Calculated properties

Compound	System	Method	Remark	Result
COOH on Cl-precovered Rh(211) (5.6 Cl/nm²)	1.07 nm² of surface per periodic cell	optB88-vdW//rev-vdW-DF2	the same calculation in rev-vdW-DF2 missed its lab check on clean surfaces; the layer rearranges into a higher form than its reference, and a lower one may exist	formation energy E_f with respect to gaseous H2O, CH4 and H2 1.59 eV; change in adsorption energy relative to the clean surface (positive = weaker binding) 0.70 eV
O-site vacancy in amorphous quaternary In–Ga–Mg–O, In:Ga:Mg = 1:1:1	site average, EF at the conduction-band edge, referenced to ½O2	HISS	a learned potential made the glass; not checked against measurements	energy required to form the defect in charge state +2 5.37 eV
substitutional F on the O site in amorphous In-Ga-O (In:Ga = 3:1)	O site originally coordinated by Ga (1.91 Å) and three In (2.20, 2.21, 2.33 Å), EF at the CBM, referenced to ½F2 and ½O2	HSE06 (relaxed in HSE06)	a learned potential made the glass; not checked against measurements; one site in one model; includes a lasting rearrangement of the glass	energy required to form the defect in charge state +1 -0.81 eV
interstitial O near the interface of Hf0.5Zr0.5O2/SiO2 on Si(001)	0.6 Å into the Si from interface 1, the upper (001) face of Si against SiO2, bonded to 2 Si at charge 0, Fermi level at the VBM of Si, against O2 molecules	HSE06	one site in one model; the defect moves or rebonds away from this site; not converged with the cell's size; not checked against measurements	formation energy of the 0 charge state -4.43 eV
silicon vacancy (V_Si) in the vicinity of the Si(001)-Si4O5N2 interface	Si region, 2.1 Å from interface no. 1, 4 Si in the site's first coordination shell, εF at the Si valence band top, atoms exchanged with elemental Si	HSE06	one site in one model; not checked against measurements	formation energy of the +2 charge state 3.50 eV; formation energy of the +1 charge state 3.35 eV; formation energy of the -1 charge state 4.55 eV; formation energy of the -2 charge state 6.00 eV
interstitial oxygen near the interface between amorphous HfO2 and the underlying amorphous Al2O3	3.2 Å into the amorphous HfO2 from interface 2, bonded to 1 Al + 1 Hf + 1 O at charge +2, bonded to 1 Al + 2 Hf at charge -2, Fermi level at the VBM of amorphous HfO2, against O2 molecules	HISS	one site in one model; not checked against measurements	formation energy of the +1 charge state -1.03 eV; formation energy of the 0 charge state 0.68 eV; formation energy of the -1 charge state 3.59 eV
CH3NH on the (001) face of Al/Cu-terminated η2-CuAl in the b < c < a setting	-	RPBE//rev-vdW-DF2	the same calculation in rev-vdW-DF2 missed its lab check	formation energy E_f with respect to gaseous CH4, NH3 and H2 0.36 eV
Hf_In near the a-HfO2/a-In2O3 interface	3.0 Å into the amorphous In2O3 from interface 1, at a site bonded to 6 O, Fermi level at the VBM of amorphous In2O3, against hcp Hf and tetragonal In	HSE06	one site in one model; a hybrid's energy for a metal is a doubtful reference; not checked against measurements	formation energy of the +2 charge state -9.06 eV; formation energy of the +1 charge state -8.55 eV
CCHCHCC adsorbed on the (110) facet of Mo5Si3 with Si as the terminating layer	-	RPBE//rev-vdW-DF2	the same calculation in rev-vdW-DF2 missed its lab check	formation energy w.r.t. CH4(g) + H2(g) 8.22 eV
SiHI2 adsorbed on Ru/Si-terminated CsCl-type RuSi(110) precovered with 6.2 CO per nm²	0.97 nm² of surface per periodic cell	optB88-vdW//rev-vdW-DF2	the same calculation in rev-vdW-DF2 missed its lab check on clean surfaces	formation energy E_f with respect to gaseous HI, SiH4 and H2 -2.70 eV; change in adsorption energy relative to the clean surface (positive = weaker binding) 0.74 eV
interstitial C defect in the near-interface region of a SiO2/4H-SiC(1-100) stack	6.2 Å into the 4H-SiC from interface 2, bonded to 1 C + 2 Si at charge +2, bonded to 4 Si at charge -2, Fermi level at the VBM of 4H-SiC, against graphite	r2SCAN	one site in one model; its depth differs with its charge; not checked against measurements	formation energy of the -1 charge state 8.28 eV
interstitial O near the interface of amorphous HfO2 on monolayer MoS2	0.1 Å into the monolayer MoS2 from interface 1, bonded to 1 S at charge 0, bonded to 1 H + 1 Hf at charge -2, Fermi level at the VBM of monolayer MoS2, against O2 molecules	HISS	one site in one model; the defect moves or rebonds away from this site; not checked against measurements	formation energy of the -2 charge state 2.66 eV
HCO adsorbed on the Ru(10-15) surface precovered with 8.9 × 10^14 CO/cm²	1.35 nm² of surface per periodic cell	RPBE//rev-vdW-DF2	the same calculation in rev-vdW-DF2 missed its lab check on clean surfaces; the layer rearranges into a higher form than its reference, and a lower one may exist; the search may have missed a lower arrangement of the layer	formation energy E_f with respect to gaseous CH4, H2O and H2 2.75 eV; change in adsorption energy relative to the clean surface (positive = weaker binding) 1.22 eV
oxygen vacancy near the interface of (0001)-oriented GaN with Al2SiO5	interface 2, GaN (000-1) (N face)/amorphous Al2SiO5, d = 4.8 Å into the Al2SiO5, site bonded to 3 Al atoms, Fermi level at the VBM of GaN, against O2 molecules	HISS	one site in one model; not checked against measurements	formation energy of the +1 charge state 3.19 eV
Ga-site vacancy close to the interface of Si3N4 on the polar Al0.25Ga0.75N faces	0.7 Å into the Al0.25Ga0.75N from interface 1, the metal face, (0001), of Al0.25Ga0.75N against Si3N4, at a site bonded to 4 N, Fermi level at the VBM of Al0.25Ga0.75N, against α-Ga	HISS	one site in one model; a hybrid's energy for a metal is a doubtful reference; not checked against measurements	formation energy of the 0 charge state 7.79 eV; formation energy of the -1 charge state 9.97 eV; formation energy of the -2 charge state 12.79 eV; formation energy of the -3 charge state 16.15 eV
one extra water molecule, undissociated or as two hydroxyl groups, in amorphous In-Ga oxide with In:Ga = 1:5	at a site beside a void where it rests at charge 0 as two hydroxyls, with O bonded to Ga at 1.92 Å, In at 2.15 Å, and O bonded to Ga at 1.95 Å, In at 2.18 Å, Fermi level at the conduction band minimum, against water vapour	HSE06	a learned potential made the glass; not checked against measurements, and a related check on crystals missed; without dispersion; one site in one model; includes a lasting rearrangement of the glass	energy required to form the defect in charge state 0 -0.63 eV
CHCCCHO adsorbed on the Ir (100) facet	-	RPBE//rev-vdW-DF2	the same calculation in rev-vdW-DF2 missed its lab check	formation energy E_f with respect to gaseous CH4, H2O and H2 6.22 eV
SiCl2N(CH3)2 on Si/Ti-terminated Ti5Si3(0001)	-	RPBE//rev-vdW-DF2	the same calculation in rev-vdW-DF2 missed its lab check; the program warned about an electronic state	formation energy with gas-phase CH4, NH3, SiH4, HCl and H2 molecules as reference -1.06 eV
CH2CHCH2/RhSi(011) (MnP-type, b < a < c setting, Si-terminated) with 15.2 Si/nm² preadsorbed	1.58 nm² of surface per periodic cell	optB88-vdW//rev-vdW-DF2	the same calculation in rev-vdW-DF2 missed its lab check on clean surfaces	formation energy w.r.t. CH4(g) + H2(g) 1.93 eV; change in adsorption energy relative to the clean surface (positive = weaker binding) -0.18 eV
cyclo[CH2CH2CHCHCH]* on Al/Ru-terminated RuAl(110)	-	rev-vdW-DF2	this method missed its lab check	formation energy w.r.t. CH4(g) + H2(g) 3.75 eV
interstitial O near the interfaces of the HfO2/SiO2 stack on Si(110)	0.4 Å into the Si from interface 1, the upper (110) face of Si against SiO2, bonded to 2 Si at charge 0, bonded to 2 Si at charge -2, Fermi level at the VBM of Si, against O2 molecules	HISS	one site in one model; its depth differs with its charge; not checked against measurements	formation energy of the -2 charge state 0.51 eV
CH3CC adsorbed on Hf/N-terminated HfN(100)	-	r2SCAN+rVV10//rev-vdW-DF2	the same calculation in rev-vdW-DF2 missed its lab check	formation energy w.r.t. CH4(g) + H2(g) 3.72 eV
CH3CH(CH)NCHCNC(CH3)CH3 on Co/Si-terminated CoSi2(110)	-	RPBE//rev-vdW-DF2	the same calculation in rev-vdW-DF2 missed its lab check	formation energy E_f with respect to gaseous CH4, NH3 and H2 10.41 eV
TaCp adsorbed on Si-terminated TaSi2(10-12) precovered with 15.7 Si per nm²	1.53 nm² of surface per periodic cell	optB88-vdW//rev-vdW-DF2	the same calculation in rev-vdW-DF2 missed its lab check on clean surfaces; the layer has a lower arrangement that the search missed; the layer is metastable	E_form (ref. Ta(s), CH4(g), H2(g)) 3.65 eV; change in adsorption energy relative to the clean surface (positive = weaker binding) 0.01 eV